Computed values

[GFN1-xTB (tight binding)] trigonal Ga5AlN6 (P31m), +2% uniaxial strain parallel to [11-20]: cell volume per atom = 13 Å³ per atom
[rev-vdW-DF2] trigonal Sn6S (P-31c), -0.5% (0001) biaxial strain: unit-cell edge length a = 6.240 Å, unit cell dimension c = 10.87 Å, mass density = 6.744 g/cm³, average nearest-neighbor distance ⟨dNN⟩ = 2.853 Å, shortest center-to-vertex distance in the S coordination polyhedron = 2.853 Å, d_max from S to its first coordination shell = 2.853 Å
[rev-vdW-DF2] α-germanium selenide (remark: doubtful): hole conductivity effective mass (directional harmonic mean) = 0.586 m_0
[RPBE] RuNiCl6, sheet, isotropic in-plane strain of -0.5%: E_vac − E_CBM = 5.7 eV
[RPBE] monoclinic Pb6CdZnSe8 (P2/m): calculated electronic band gap = 0.6 eV
[DFT-PBEsol] hexagonal ScInO3 (P6_3/mmc): calculated electronic band gap = 2.4 eV
[PET-OMAD-S (machine-learned potential)] rhombohedral antimony: arithmetic mean of the Voigt and Reuss shear moduli = 25.08 GPa, polycrystalline Young's modulus (Hill) = 61.80 GPa, C11 = 82.66 GPa, C12 = 25.00 GPa, C13 = 23.49 GPa, C33 = 48.48 GPa [experimental value: shear modulus = 19.6 GPa (291 K), Young's modulus = 78 GPa (293 K), C11 = 101 GPa (α-As type), C12 = 34.5 GPa (single crystal, 295 K), C13 = 29.2 GPa (single crystal, 295 K), C33 = 45 GPa (single crystal, 295 K)]
[DFT-HSE06] tetragonal Ca2ZrVO6 (P4/mmm) (remark: doubtful): net magnetization = 0.1 Bohr magnetons per atom
[PET-OMAD-S (machine-learned potential)] orthorhombic Sn6C5Ge (Pmm2): wavenumber of the lowest-lying optical phonon at the Brillouin zone centre (negative if imaginary) = 64.70 cm⁻¹
[DFT-PBE] monoclinic Ti3W9Al4 (C2), +0.8% (001) biaxial strain: average DOS within approximately ±0.4 eV of the Fermi level = 0.728 states/eV per atom, total energy per atom referenced to zero strain = 2.664 meV/atom, average in-plane stress (σxx + σyy)/2 (tensile > 0) = 3.588 GPa
[DFT-PBEsol] tetragonal YRu2P2 (I4/mmm), -2% uniaxial strain parallel to [001]: cell volume per atom = 15 Å³ per atom
[PBEsol0] orthorhombic KCu2NbSe4 (Ama2), -2.4% (001) biaxial strain: calculated minimum direct band gap = 3.013 eV